Task: estimate the rev-vdW-DF2 result for Zn_6 on single-layer WSe2 (lowest-energy structure found, unreacted with the surface) (remark: the same calculation in r2SCAN+rVV10 missed its lab check; a larger cell may hold a lower, longer shape).
Answer: binding energy per atom against isolated adatoms (positive if bound) 0.20 eV, energy to detach one atom as an isolated adatom 0.44 eV, energy per atom relative to the bulk metal 0.76 eV, binding energy per atom against free atoms (positive if bound) 0.35 eV, energy to split into adsorbed clusters of 4 and 2 atoms 0.52 eV and energy to split into adsorbed clusters of 3 and 3 atoms 0.47 eV

Task: estimate the RPBE result for 3-atom Al cluster on the Cu(111) surface (lowest-energy structure found, unreacted with the surface) (remark: the same calculation in r2SCAN+rVV10 missed its lab check).
Answer: binding energy per atom against isolated adatoms (positive if bound) 0.27 eV, energy to detach one atom as an isolated adatom 0.48 eV, energy per atom relative to the bulk metal 0.25 eV and binding energy per atom against free atoms (positive if bound) 2.90 eV

Task: estimate the RPBE result for the TiC(100)-supported Ta_2 cluster (bare support) (lowest-energy structure found, unreacted with the surface) (remark: the same calculation in r2SCAN+rVV10 missed its lab check).
Answer: binding energy per atom against isolated adatoms (positive if bound) 0.31 eV, energy to detach one atom as an isolated adatom 0.62 eV, energy per atom relative to the bulk metal 2.15 eV and binding energy per atom against free atoms (positive if bound) 5.33 eV

Task: estimate the PBEsol result for graphene-supported Re_4 cluster (lowest-energy structure found, unreacted with the surface) (remark: the same calculation in r2SCAN+rVV10 missed its lab check).
Answer: binding energy per atom against isolated adatoms (positive if bound) 4.47 eV, energy to detach one atom as an isolated adatom 6.09 eV, energy per atom relative to the bulk metal 4.22 eV, binding energy per atom against free atoms (positive if bound) 4.56 eV and energy to split into adsorbed clusters of 2 and 2 atoms 4.84 eV

Q: What does PBEsol give for the TiN(100)-supported In_6 cluster (bare support) (lowest-energy structure found, unreacted with the surface) (remark: the same calculation in r2SCAN+rVV10 missed its lab check; a larger cell may hold a lower, longer shape)?
A: The binding energy per atom against isolated adatoms (positive if bound) is 0.60 eV, the energy to detach one atom as an isolated adatom is 0.50 eV, the binding energy per atom against free atoms (positive if bound) is 2.46 eV, the energy to split into adsorbed clusters of 4 and 2 atoms is 0.16 eV and the energy to split into adsorbed clusters of 3 and 3 atoms is 0.60 eV.

Task: estimate the HSE06+D3(BJ)//r2SCAN+rVV10 result for a 2-atom Co cluster on a single sheet of h-BN (lowest-energy structure found, unreacted with the surface) (remark: the same calculation in r2SCAN+rVV10 missed its lab check).
Answer: binding energy per atom against isolated adatoms (positive if bound) 0.86 eV, energy to detach one atom as an isolated adatom 1.72 eV and binding energy per atom against free atoms (positive if bound) 1.04 eV

Task: estimate the PBEsol result for a cluster of 4 rhodium atoms on the (0001) face of α-Al2O3 fluorinated with 15.3 bridging fluorine atoms per square nanometer (lowest-energy structure found, unreacted with the surface) (remark: the same calculation in r2SCAN+rVV10 missed its lab check).
Answer: binding energy per atom against isolated adatoms (positive if bound) 3.10 eV, energy to detach one atom as an isolated adatom 4.42 eV, energy per atom relative to the bulk metal 3.56 eV, binding energy per atom against free atoms (positive if bound) 3.11 eV and energy to split into adsorbed clusters of 2 and 2 atoms 4.53 eV

Task: estimate the r2SCAN+rVV10 result for a 3-atom Ta cluster on bare θ-TaN(0001), ending in Ta (lowest-energy structure found, unreacted with the surface) (remark: this method missed its lab check; the program warned about an electronic state; the slab's magnetism may be an artefact).
Answer: binding energy per atom against isolated adatoms (positive if bound) 0.44 eV, energy to detach one atom as an isolated adatom 0.65 eV, energy per atom relative to the bulk metal 0.82 eV and binding energy per atom against free atoms (positive if bound) 7.48 eV

Q: What does r2SCAN+rVV10 give for Ni_5 on single-layer MoS2 (lowest-energy structure found, unreacted with the surface) (remark: this method missed its lab check)?
A: The binding energy per atom against isolated adatoms (positive if bound) is 0.12 eV, the energy to detach one atom as an isolated adatom is 0.22 eV, the energy per atom relative to the bulk metal is 1.45 eV, the binding energy per atom against free atoms (positive if bound) is 3.39 eV and the energy to split into adsorbed clusters of 3 and 2 atoms is 0.29 eV.

Q: What does RPBE give for a 3-atom Sb cluster on Ti(0001) (lowest form found, unreacted with the surface) (remark: the same calculation in r2SCAN+rVV10 missed its lab check; the slab's magnetism may be an artefact)?
A: The binding energy per atom against isolated adatoms (positive if bound) is -0.06 eV, the energy to detach one atom as an isolated adatom is -0.11 eV and the binding energy per atom against free atoms (positive if bound) is 3.89 eV.

Q: What does PBEsol give for the IrO2(110)-supported Ru_3 cluster (bare support) (lowest-energy structure found, unreacted with the surface) (remark: the same calculation in r2SCAN+rVV10 missed its lab check; may include a change of the surface itself; the thin slab distorts)?
A: The binding energy per atom against isolated adatoms (positive if bound) is 1.01 eV and the energy to detach one atom as an isolated adatom is 1.18 eV.

Task: estimate the PBEsol result for a 2-atom Mo cluster on bare rutile TiO2(110) (lowest form found, unreacted with the surface) (remark: the same calculation in r2SCAN+rVV10 missed its lab check; depends on the slab's thickness).
Answer: binding energy per atom against isolated adatoms (positive if bound) 1.02 eV, energy to detach one atom as an isolated adatom 2.04 eV, energy per atom relative to the bulk metal 2.93 eV and binding energy per atom against free atoms (positive if bound) 4.19 eV

Task: estimate the rev-vdW-DF2 result for a cluster of 3 Au atoms on a 4H-SiC(0001) surface whose top-layer Si atoms are each terminated by a single H (lowest-energy configuration found, surface reaction allowed) (remark: the same calculation in r2SCAN+rVV10 missed its lab check; it reacts with the surface, and a lower structure may well be missing).
Answer: binding energy per atom against isolated adatoms (positive if bound) 0.98 eV, energy per atom relative to the bulk metal 1.35 eV and binding energy per atom against free atoms (positive if bound) 2.02 eV

Task: estimate the PBEsol result for a 6-atom Ta cluster on bare Si(100), with buckled dimers (p(2×2)) (lowest form found, unreacted with the surface) (remark: the same calculation in r2SCAN+rVV10 missed its lab check; may include a change of the surface itself; an atom lies within the surface; a larger cell may hold a lower, longer shape; rests on an intact structure that is metastable against reacting with the surface; the flat form isn't level).
Answer: binding energy per atom against isolated adatoms (positive if bound) 0.43 eV and energy to detach one atom as an isolated adatom 1.07 eV

Task: estimate the rev-vdW-DF2 result for a 5-atom Al cluster on bare monoclinic HfO2(-111) (lowest form found, unreacted with the surface) (remark: the same calculation in r2SCAN+rVV10 missed its lab check; rests on an intact structure that is metastable against reacting with the surface).
Answer: binding energy per atom against isolated adatoms (positive if bound) 0.49 eV and energy to detach one atom as an isolated adatom 0.69 eV

Task: estimate the PBEsol result for a 4-atom Ag cluster on Ir(111) (lowest form found, unreacted with the surface) (remark: the same calculation in r2SCAN+rVV10 missed its lab check).
Answer: binding energy per atom against isolated adatoms (positive if bound) 0.14 eV, energy to detach one atom as an isolated adatom 0.20 eV, energy per atom relative to the bulk metal 0.09 eV, binding energy per atom against free atoms (positive if bound) 3.00 eV and energy to split into adsorbed clusters of 2 and 2 atoms 0.36 eV

Q: What does r2SCAN+rVV10 give for Ta_3/β-Mo2N(001) (bare surface) (lowest-energy structure found, unreacted with the surface) (remark: this method missed its lab check; rests on an intact structure that is metastable against reacting with the surface; the slab's magnetism may be an artefact)?
A: The binding energy per atom against isolated adatoms (positive if bound) is 0.51 eV, the energy to detach one atom as an isolated adatom is 0.95 eV, the energy per atom relative to the bulk metal is 1.51 eV and the binding energy per atom against free atoms (positive if bound) is 6.80 eV.

Q: What does PBEsol give for Ir_3 supported on Ge(100)(2×1)-H, two H per dimer (one on each dimer atom) (lowest-energy configuration found, surface reaction allowed) (remark: the same calculation in r2SCAN+rVV10 missed its lab check; it reacts with the surface, and a lower structure may well be missing)?
A: The binding energy per atom against isolated adatoms (positive if bound) is 0.89 eV, the energy per atom relative to the bulk metal is 1.27 eV and the binding energy per atom against free atoms (positive if bound) is 7.11 eV.

Task: estimate the RPBE result for Al5 cluster adsorbed on the bare WC(0001) surface with W termination (lowest-energy structure found, unreacted with the surface) (remark: the same calculation in r2SCAN+rVV10 missed its lab check; a larger cell may hold a lower, longer shape).
Answer: binding energy per atom against isolated adatoms (positive if bound) 0.90 eV, energy to detach one atom as an isolated adatom 1.24 eV, energy per atom relative to the bulk metal -0.52 eV, binding energy per atom against free atoms (positive if bound) 3.68 eV and energy to split into adsorbed clusters of 3 and 2 atoms 1.29 eV

Q: What does r2SCAN+rVV10 give for an adsorbed Cu 5-mer on O-modified W(110) (2×1 adlayer, θ = 1/2, threefold-coordinated sites) (lowest-energy structure found, unreacted with the surface) (remark: this method missed its lab check; a larger cell may hold a lower, longer shape; rests on an intact structure that is metastable against reacting with the surface)?
A: The binding energy per atom against isolated adatoms (positive if bound) is 0.15 eV, the energy to detach one atom as an isolated adatom is 0.06 eV, the energy per atom relative to the bulk metal is 0.80 eV, the binding energy per atom against free atoms (positive if bound) is 3.34 eV and the energy to split into adsorbed clusters of 3 and 2 atoms is -0.38 eV.

Task: estimate the HSE06+D3(BJ)//r2SCAN+rVV10 result for the AlN(10-10)-supported Bi_4 cluster (bare support) (lowest-energy structure found, unreacted with the surface) (remark: the same calculation in r2SCAN+rVV10 missed its lab check).
Answer: binding energy per atom against isolated adatoms (positive if bound) 0.90 eV, binding energy per atom against free atoms (positive if bound) 3.21 eV and energy to split into adsorbed clusters of 2 and 2 atoms 0.75 eV

Q: What does PBEsol give for 2-atom In cluster on the Al(111) surface (lowest-energy structure found, unreacted with the surface) (remark: the same calculation in r2SCAN+rVV10 missed its lab check)?
A: The binding energy per atom against isolated adatoms (positive if bound) is 0.10 eV, the energy to detach one atom as an isolated adatom is 0.20 eV and the binding energy per atom against free atoms (positive if bound) is 2.61 eV.

Q: What does r2SCAN+rVV10 give for 6-atom Rh cluster on α-cristobalite SiO2(101) with 4.9 F per 100 Å² (lowest-energy structure found, unreacted with the surface) (remark: this method missed its lab check; an atom lies within the surface)?
A: The binding energy per atom against isolated adatoms (positive if bound) is 2.22 eV.

Q: What does PBEsol give for a cluster of 4 Sn atoms on adsorbate-free tetragonal W2N(001) isostructural with β-Mo2N (lowest-energy structure found, unreacted with the surface) (remark: the same calculation in r2SCAN+rVV10 missed its lab check; the surface is metastable, as it has a lower form)?
A: The binding energy per atom against isolated adatoms (positive if bound) is -0.28 eV and the energy to split into adsorbed clusters of 2 and 2 atoms is 0.93 eV.

Task: estimate the rev-vdW-DF2 result for a 5-atom Ni cluster on monolayer 1T-HfS2 (lowest form found, unreacted with the surface) (remark: the same calculation in r2SCAN+rVV10 missed its lab check; rests on an intact structure that is metastable against reacting with the surface).
Answer: binding energy per atom against isolated adatoms (positive if bound) -0.36 eV, energy to detach one atom as an isolated adatom -0.33 eV, energy per atom relative to the bulk metal 0.79 eV and energy to split into adsorbed clusters of 3 and 2 atoms -0.05 eV

Task: estimate the PBEsol result for the MgO(100)-supported Cu_6 cluster (bare support) (lowest-energy structure found, unreacted with the surface) (remark: the same calculation in r2SCAN+rVV10 missed its lab check).
Answer: binding energy per atom against isolated adatoms (positive if bound) 1.43 eV, energy to detach one atom as an isolated adatom 2.26 eV, energy per atom relative to the bulk metal 1.41 eV, binding energy per atom against free atoms (positive if bound) 2.66 eV, energy to split into adsorbed clusters of 4 and 2 atoms 2.35 eV and energy to split into adsorbed clusters of 3 and 3 atoms 3.00 eV

Task: estimate the PBEsol result for 6-atom Ta cluster on the Mo(110) surface (lowest-energy structure found, unreacted with the surface) (remark: the same calculation in r2SCAN+rVV10 missed its lab check).
Answer: binding energy per atom against isolated adatoms (positive if bound) 0.76 eV, energy to detach one atom as an isolated adatom 1.20 eV, energy per atom relative to the bulk metal 0.46 eV, binding energy per atom against free atoms (positive if bound) 8.47 eV, energy to split into adsorbed clusters of 4 and 2 atoms 1.18 eV and energy to split into adsorbed clusters of 3 and 3 atoms 1.44 eV

Task: estimate the r2SCAN+rVV10 result for a 5-atom In cluster on Ru(0001), with a full layer of H in fcc hollows (lowest form found, unreacted with the surface) (remark: this method missed its lab check; a larger cell may hold a lower, longer shape).
Answer: binding energy per atom against isolated adatoms (positive if bound) 0.07 eV, energy to detach one atom as an isolated adatom 0.11 eV, binding energy per atom against free atoms (positive if bound) 2.63 eV and energy to split into adsorbed clusters of 3 and 2 atoms 0.16 eV

Task: estimate the rev-vdW-DF2 result for a 2-atom Ru cluster on monolayer WS2 (lowest form found, unreacted with the surface) (remark: the same calculation in r2SCAN+rVV10 missed its lab check; rests on an intact structure that is metastable against reacting with the surface; a cluster changed between flat and heaped in this method).
Answer: binding energy per atom against isolated adatoms (positive if bound) 0.56 eV, energy to detach one atom as an isolated adatom 1.11 eV, energy per atom relative to the bulk metal 3.73 eV and binding energy per atom against free atoms (positive if bound) 3.43 eV

Task: estimate the HSE06+D3(BJ)//r2SCAN+rVV10 result for a 4-atom W cluster on bare wurtzite ZnO(10-10) (lowest form found, unreacted with the surface) (remark: the same calculation in r2SCAN+rVV10 missed its lab check; rests on an intact structure that is metastable against reacting with the surface; the program warned about an electronic state).
Answer: binding energy per atom against isolated adatoms (positive if bound) 2.18 eV, binding energy per atom against free atoms (positive if bound) 4.92 eV and energy to split into adsorbed clusters of 2 and 2 atoms 2.80 eV

Task: estimate the RPBE result for the RuAl(110)-supported Ru_2 cluster (bare support) (lowest-energy structure found, unreacted with the surface) (remark: the same calculation in r2SCAN+rVV10 missed its lab check).
Answer: binding energy per atom against isolated adatoms (positive if bound) 0.22 eV, energy to detach one atom as an isolated adatom 0.44 eV, energy per atom relative to the bulk metal 1.20 eV and binding energy per atom against free atoms (positive if bound) 4.78 eV

Task: estimate the rev-vdW-DF2 result for a 5-atom Ru cluster on bare monoclinic ZrO2(-111) (lowest form found, unreacted with the surface) (remark: the same calculation in r2SCAN+rVV10 missed its lab check; rests on an intact structure that is metastable against reacting with the surface).
Answer: binding energy per atom against isolated adatoms (positive if bound) 1.59 eV and energy to detach one atom as an isolated adatom 2.69 eV